{"formula": "Mo2S3Se", "sg": "P-3m1", "case": "P-3m1 order with 5% unlike pairs", "xc": "PBE+D3(BJ)", "volume [Å³ per atom]": 17.9}